First-principles data

Ru (0001), bare, reaction SiH3(NiPr2) → SiH3* + NiPr2* (SiH3(NiPr2) = (diisopropylamino)silane) at a full inhibitor layer of butanethiol (bound by BuSH → C4H9S* + ½ H2; 5.7 per nm²), less one molecule per cell,, 1.57 nm² surface unit cell
functional: rev-vdW-DF2//r²SCAN+rVV10
remark: not checked against measurements; from a constrained structure, not a true saddle; the inhibitors move aside, over an unknown barrier
transition-state energy (relative to the separated reactants): 2.28 eV
activation barrier (from the adsorbed state): 2.80 eV
shift of the transition-state energy by the inhibitor (inhibited less uninhibited surface, each at its best site): 4.67 eV